HSE06-D3(BJ) on r2SCAN+rVV10 geometries run on a parallel bilayer of MoSi2N4 in AbBcBbA AbBcBbA stacking, under a vertical pressure of 2 GPa, sites lettered from the bottom, anions in capitals (remark: not checked against measurements; sensitive to the layer spacing, which this method didn't relax) finished: energy (enthalpy) relative to AbBcBbA BcCaCcB stacking = 128.01 meV per unit cell